First-principles data

r2SCAN+rVV10 gives a surface Sn atom (bonded to 5 O, and to O of the adsorbate; 1.4 Å below the adsorbate-free surface's top heavy atom; one of 2 alike) beside reacted acetylacetone (enol) (split into C5H7O2 (on Sn) and H (on O)) on bare SnO2 rutile (110) surface (coverage = 0.78/nm2) (remark: other products may be lower) a shortest bond length Sn-O of 2.05 Å, a longest bond length Sn-O of 2.09 Å and a bond length Sn-O (to the adsorbate) of 2.06 Å.